At the r²SCAN+rVV10 level, trigonal Cs3AgSn2Cl9 in P-3m1, no. 164 shows a real permittivity ε′ at 633 nm of 4.1 and an ε2 at 633 nm of 2.1.